{"compound": "Li10B14O25Cl2", "space_group": "F23", "method": "DFT-r2SCAN", "remark": "signs depend on the cell's orientation", "piezoelectric strain constant d14 [pC/N]": 1.3}
{"compound": "Cd4BeTe5", "space_group": "I-4", "system": "holes", "method": "HSE06 with spin–orbit coupling", "300 K Seebeck coefficient when doped to 1e+18 carriers per cubic centimeter [μV K⁻¹]": 465, "300 K Seebeck coefficient when doped to 1e+19 carriers per cubic centimeter [μV K⁻¹]": 271, "300 K Seebeck coefficient when doped to 1e+20 carriers per cubic centimeter [μV K⁻¹]": 106, "300 K Seebeck coefficient when doped to 1e+21 carriers per cubic centimeter [μV K⁻¹]": 31}
{"compound": "NiPtS4", "space_group": "P2/m", "system": "at 600 K", "method": "r²SCAN+rVV10", "κL,a [W/mK]": 30, "κph ∥ b [W/mK]": 45, "LTC along the c-axis [W/mK]": 4.2}
{"compound": "NiCr2GeO6", "space_group": "R3", "method": "r²SCAN+U and HSE06", "highest polar longitudinal optical phonon frequency [cm-1]": 733}